First-principles data

* Ge-substituted β-Ga$_2$O$_3$ (C2/m, Ge on Ga sites, Ge/(Ge+Ga) = 8.33 at.%, 3.2×10²¹ cm⁻³), periodic array of neutral dopants, site beside 4 O, at the undoped r2SCAN lattice, site symmetry m, no spin-orbit coupling: TASK on r2SCAN geometries (remark: not checked against measurements; another form is close in energy, and other methods may prefer it; the Fermi level is uncertain) Fermi level above the conduction band edge 1.737 eV